{"compound": "hexagonal BaTiSi₃O₉", "space_group": "P6₃", "method": "r2SCAN", "ρ [g cm⁻³]": 3.47, "energy above the convex hull of competing phases [meV/atom]": 36, "cohesive energy (E_coh) [eV/atom]": 6.47, "lab value": "BaTiSi3O9 (benitoite, P-6c2): density = 3.64 g/cm³ (from specific gravity)"}
{"compound": "monoclinic K₁₀Na₉Cl₁₉", "space_group": "C2/m", "method": "r²SCAN+rVV10", "mean atomic volume [Å³ per atom]": 26.4}
{"compound": "CuPt-ordered Ga2AsP", "space_group": "R3m", "method": "r²SCAN with spin-orbit coupling", "spin-orbit split-off energy ΔSO (r2SCAN) [eV]": 0.233, "r2SCAN spin splitting at the valence band maximum [meV]": 0.000, "r2SCAN Rashba coefficient αR at the valence band maximum [eV Å]": 0.01, "r2SCAN spin splitting at the conduction band minimum [meV]": 0.000, "αR (CBM, r2SCAN) [eV Å]": 0.06}
{"compound": "monoclinic Cs₂Na₃(CN₂)₂(N₃)", "space_group": "Cm", "method": "r2SCAN", "remark": "without LO-TO splitting", "highest-frequency Γ mode without LO–TO splitting [cm⁻¹]": 2140}
{"compound": "monoclinic ZrSe₂S", "space_group": "P2₁/m", "method": "HSE06+D3", "computed minimum direct band gap [eV]": 1.18, "ρ [g cm⁻³]": 5.48, "energy above the convex hull of competing phases [meV/atom]": -13}
{"compound": "La5LuGe2", "space_group": "Amm2", "method": "r2SCAN", "magnetic moment per atom [μB/atom]": 0.00}
{"compound": "PdAu2O4", "space_group": "Cmmm", "method": "PBEsol", "heat of formation [eV/atom]": -0.24}
{"compound": "cubic SrNbO₃", "method": "r²SCAN, from the Fermi surface", "⟨ħω_p⟩ [eV]": 4.83}
{"compound": "Zr3PdN", "space_group": "I4/mcm", "method": "r²SCAN+rVV10, from the Fermi surface", "⟨ħω_p⟩ [eV]": 3.04}
{"compound": "tetragonal CaIrSi₃", "space_group": "I4mm", "method": "r2SCAN", "heat of formation [eV/atom]": -0.67}
{"compound": "rhombohedral BaCN₂", "space_group": "R3̄m", "method": "PBEsol", "heat of formation [eV/atom]": -0.72, "lab value": "BaCN2 (phase not stated): formation enthalpy = -63.6 kcal/mol (298 K)"}
{"compound": "tetragonal TlAg(CN)₂", "space_group": "P4/mmm", "method": "HSE06", "computed minimum direct band gap [eV]": 3.24}
{"compound": "BaPtC3", "space_group": "R-3m", "method": "r2SCAN", "magnetic moment per atom [μB/atom]": 0.00}
{"compound": "orthorhombic AuAl₉", "space_group": "Cmcm", "method": "r²SCAN, at 300 K with vibrations", "equilibrium volume at 300 K (r2SCAN + phonons) [Å³ per atom]": 16.99}
{"compound": "trigonal Mo₂Se₃S", "space_group": "P3m1", "method": "r²SCAN+rVV10", "magnetic moment per atom [μB/atom]": 0.00}
{"compound": "tetragonal LiMgIn₂", "space_group": "I4̄m2", "method": "r2SCAN", "heat of formation [eV/atom]": -0.21}